## CrB-type ScSi, -3% uniaxial strain along [010]
GAM results
volume: 16 Å³/atom

## Hf2Ti2CN3 [Pmmm]
PET-OMAD-S (machine-learned potential) results
volume: 11 Å³/atom

## ordered Sc0.5Al0.5N [#123], +1.2% biaxial strain in the (001) plane
HSE06 results
volume: 10 Å³/atom

## AgBGeO4 [#82]
PBEsol results
volume: 12 Å³/atom